compound, symmetry, case, functional, remark, configuration-coordinate difference ΔQ between the q = +1 and q = 0 equilibrium geometries [amu^½ Å], peak atomic displacement for the +1/0 charge-state pair [angstrom]
InGaZnO4, P2/m, "Sn_Ga–V_Ga pair, ordered cation arrangement, net magnetization 1 μB (q = +1), 2 μB (q = 0), local-minimum rather than ground-state structure for q = +1", HSE06, may be a broken-symmetry spin state; one charge is never the lowest (negative U); the spin is unsure, 2.93, 0.15